amorphous Y2Si2O7, reaction Y-O + NH3 → Y-NH2 + H-O of one molecule with one Y-O bond, at one 2.37 Å bond picked as typical, with the attacked Y bonded to 7 O, and the leaving O to 1 Si and 2 Y at angles of 87° and 129° to the bond, before the molecule comes / r2SCAN+rVV10 (remark: a learned potential made the glass) / partial charge of the attacked yttrium from Bader analysis: 2.28 e / Bader effective charge of the departing O atom: -1.56 e